Computed values

In2CAt2 (P-3m1) by rev-vdW-DF2 => ΔE_f 0.4 eV/atom
orthorhombic Zn4Pd (Immm, orthorhombic) by PBEsol => ΔE_f -0.2 eV/atom